Simulation summary

a-HfO2 with a surface OH coverage of 6.7 per nm², reaction O-H* + Ru(EtCp)(NC4H4) → O-Ru(EtCp)* + pyrrole (Ru(EtCp)(NC4H4) = (ethylcyclopentadienyl)(pyrrolyl)ruthenium), simulation cell cross-section 1.19 nm² by r2SCAN+rVV10 (remark: one patch of a glass that a learned potential made) -> d_Ru-O (new bond, product state) 2.10 Å